Simulation summary

Formula, Symmetry, Method, Remark, Formation energy from the elements [eV per atom]
Ti₄Ni₄Ge₂PtSi, Pm, GGA-PBEsol, doubtful: it includes the strain energy of another functional's geometry, -0.70
Al2AsSb, R3m, GGA-PBEsol, doubtful: it includes the strain energy of another functional's geometry, -0.24